the reaction Ir(chd)* + O* → Ir* + cyclo[CH(O)CHCH2CH2CHCH]* on Ir(100) (chd: 1,3-cyclohexadiene) was studied in rev-vdW-DF2 (remark: this method missed its lab check; the saddle is only one stage's, and another may be higher; DFT didn't follow the whole path), where its activation barrier with respect to the separately adsorbed reactants equals 2.15 eV.

the reaction Ru(EtCp)(dmpd)* + O* → Ru(CH3C(CH)CHC(CH2)CH3)(EtCp)* + OH* on Ru(10-15) precovered with 5.9 O per nm² (1.69 nm² cell, dmpd: 2,4-dimethylpentadienyl) was studied in RPBE//rev-vdW-DF2 (remark: the layer rearranges into a higher form than its reference, and a lower one may exist; the barrier may be far too high, as the path may not begin at the reactant's lowest pose; the search may have missed a lower arrangement of the layer), where its activation barrier with respect to the separately adsorbed reactants equals 2.75 eV.